DFT results

Crystal, System, Method, Remark, Result
"WF6 adsorbed on GaN(10-10), with one F on each top Ga and one H on each top N", "coverage 1.01 per nm², intact", RPBE-D3//r2SCAN+rVV10, not checked against measurements, Ead (negative values indicate attraction to the surface) -0.42 eV
Ru(cymene)(tmm) adsorbed on Ru(0001) precovered with 1.9 tmm per nm², "1.59 nm² cell, cymene: p-cymene, tmm: trimethylenemethane", rev-vdW-DF2, this method missed its lab check on clean surfaces, "adsorption energy, with more negative values meaning stronger binding -0.99 eV"
"SiMe3(NMe2) adsorbed on fluorinated α-Al2O3(1-102), with 8.2 terminal F and 8.2 bridging F per nm²", "intact molecule, surface coverage 0.82 nm^-2", ωB97M-V//r2SCAN+rVV10, "not checked against measurements; the surface is metastable, as it has a lower form; a bond of the surface opens", Ead (negative values indicate attraction to the surface) -2.31 eV
Ru(Me-amd)2(CO)2 adsorbed on Al/Ru-terminated RuAl(110), "Me-amd: N,N'-dimethylacetamidinate", optB88-vdW//rev-vdW-DF2, "the same calculation in rev-vdW-DF2 missed its lab check; some starts fell apart, so it may be short-lived", "adsorption energy, with more negative values meaning stronger binding -4.15 eV; formation energy relative to Ru(s), CH4(g), NH3(g), H2O(g) and H2(g) 8.53 eV"